According to WC, HfAsP [P4/nmm] has an electronic DOS in a window of about ±0.2 eV centered on the Fermi energy of 0.347 states/eV per atom.

At the r²SCAN+D3(BJ)+SOC level, Heusler HfPd₂Sn [Fm-3m] (+0.8% (001) biaxial strain) shows an electronic DOS in a window of about ±0.2 eV centered on the Fermi energy of 0.372 states/eV per atom, a mean magnitude of the group velocity on the Fermi surface of 5.517 10⁵ m/s, an energy difference ΔE with respect to the unstrained lattice of -0.289 meV per atom and a mean in-plane stress σ∥ (positive = tensile) of -0.233 GPa.

According to PBEsol, HfNbCu₂Si₄ [P4mm] has an electronic DOS in a window of about ±0.2 eV centered on the Fermi energy of 0.195 states/eV per atom, a Voigt–Reuss–Hill shear modulus of 109.1 GPa, a Hill Young's modulus EH of 267.2 GPa, a C11 of 284.1 GPa, a C12 of 118.5 GPa and a C13 of 104.7 GPa.

At the SCAN+rVV10 level, Mo₂GaC [R3m] shows an electronic DOS in a window of about ±0.2 eV centered on the Fermi energy of 0.473 states/eV per atom and a mean magnitude of the group velocity on the Fermi surface of 4.863 10⁵ m/s.

At the PBEsol level, TiWCN [Amm2] shows an electronic DOS in a window of about ±0.2 eV centered on the Fermi energy of 0.575 states/eV per atom, a spin polarization ratio near the Fermi energy of 17.50 %, a Voigt–Reuss–Hill shear modulus of 209.5 GPa, a Hill Young's modulus EH of 516.6 GPa, a largest single-site spin moment (m_max) of 0.132 μB and a Voigt-Reuss-Hill Poisson ratio ν_VRH of 0.233.

At the MS2 level, Y₂GaTe [R-3m] (in the La₂GaTe lattice) shows an electronic DOS in a window of about ±0.2 eV centered on the Fermi energy of 0.489 states/eV per atom and a mean magnitude of the group velocity on the Fermi surface of 4.588 10⁵ m/s.

According to OFR2, TiCoSi [P-62m] (-1.2% uniaxial strain along [11-20]) has an electronic DOS in a window of about ±0.2 eV centered on the Fermi energy of 0.660 states/eV per atom, an energy difference ΔE with respect to the unstrained lattice of 1.582 meV per atom and a σ (uniaxial, tension positive) of -3.264 GPa.

At the HSE06 level, NbPt [P4/mmm] shows an electronic DOS in a window of about ±0.2 eV centered on the Fermi energy of 0.424 states/eV per atom, a mean magnitude of the group velocity on the Fermi surface of 7.624 10⁵ m/s, a Voigt–Reuss–Hill shear modulus of 134.9 GPa, a Hill Young's modulus EH of 344.1 GPa, a C11 of 501.9 GPa and a C12 of 84.49 GPa.

According to AM05, CaRh₃InGe [P-6m2] (remark: doubtful) has an electronic DOS in a window of about ±0.2 eV centered on the Fermi energy of 0.721 states/eV per atom.

According to r²SCAN+SOC, PbGe [P6₃mc] (in the SnGe lattice) has an electronic DOS in a window of about ±0.2 eV centered on the Fermi energy of 0.079 states/eV per atom.

At the r²SCAN+rVV10 level, LaPtNiSi [R3m] shows an electronic DOS in a window of about ±0.2 eV centered on the Fermi energy of 0.452 states/eV per atom and a mean magnitude of the group velocity on the Fermi surface of 5.756 10⁵ m/s.

According to PBEsol, MnCo₂Zn₄ [R-3m] (in the MnCo₂Al₄ lattice) has an electronic DOS in a window of about ±0.2 eV centered on the Fermi energy of 0.559 states/eV per atom, a spin polarization ratio near the Fermi energy of -0.34 % and a largest single-site spin moment (m_max) of 3.083 μB.

According to HSE06, TiZrSe₃Te [P3m1] has an electronic DOS in a window of about ±0.2 eV centered on the Fermi energy of 0.231 states/eV per atom.

At the BEEF-vdW level, Ti₆O [P-31m] (+2% (11-20) biaxial strain) shows an electronic DOS in a window of about ±0.2 eV centered on the Fermi energy of 0.865 states/eV per atom, an energy difference ΔE with respect to the unstrained lattice of 8.454 meV per atom and a mean in-plane stress σ∥ (positive = tensile) of 4.229 GPa.

According to r²SCAN+rVV10, NiAs-type titanium(II) selenide [P6₃/mmc] ((11-20) biaxial strain, ε∥ = +2%, ε⊥ = 0) has an electronic DOS in a window of about ±0.2 eV centered on the Fermi energy of 0.596 states/eV per atom, an energy difference ΔE with respect to the unstrained lattice of 11.62 meV per atom and a mean in-plane stress σ∥ (positive = tensile) of 5.596 GPa.

At the HSE12s level, Mg₅Y [Cmmm] (sheared by +1.2% between the [001] and [100] axes) shows an electronic DOS in a window of about ±0.2 eV centered on the Fermi energy of 0.482 states/eV per atom, an energy difference ΔE with respect to the unstrained lattice of 0.391 meV per atom and a τ_shear of 0.420 GPa.

According to LDA, CuAl₇ [P4/mmm] (in the AgAl₇ lattice) (remark: doubtful) has an electronic DOS in a window of about ±0.2 eV centered on the Fermi energy of 0.369 states/eV per atom.

According to LDA, orthorhombic copper germanium selenide [Imm2] has an electronic DOS in a window of about ±0.2 eV centered on the Fermi energy of 0.146 states/eV per atom.

At the HISS level, Ta₂PtCu₃ [R-3m] shows an electronic DOS in a window of about ±0.2 eV centered on the Fermi energy of 0.547 states/eV per atom.

At the r²SCAN level, CdZr₂Al [P4/mmm] shows an electronic DOS in a window of about ±0.2 eV centered on the Fermi energy of 0.669 states/eV per atom, a mean magnitude of the group velocity on the Fermi surface of 3.934 10⁵ m/s, a Voigt–Reuss–Hill shear modulus of 47.52 GPa, a Hill Young's modulus EH of 122.7 GPa, a C11 of 141.4 GPa and a C12 of 87.29 GPa.

At the HSE06 level, C15 ZrCo2 [Fd-3m] (-0.8% uniaxial strain along [001]) shows an electronic DOS in a window of about ±0.2 eV centered on the Fermi energy of 0.871 states/eV per atom.

According to optB88-vdW, Hf₂Ta₂CN [Cmmm] has an electronic DOS in a window of about ±0.2 eV centered on the Fermi energy of 0.428 states/eV per atom.

At the PBEsol level, EuAgBi [P6₃mc] (remark: doubtful) shows an electronic DOS in a window of about ±0.2 eV centered on the Fermi energy of 1.353 states/eV per atom.

According to HSE12, MAX-phase niobium gallium carbide has an electronic DOS in a window of about ±0.2 eV centered on the Fermi energy of 0.311 states/eV per atom.